Cu₃ZnInSnO₆ (space group P-6c2) was studied in HSE06, where its formation energy equals -1.20 eV/atom.
Within r2SCAN, Ti₈C₂N₅ (space group P4₁2₁2) is found to have a formation energy of -1.67 eV/atom.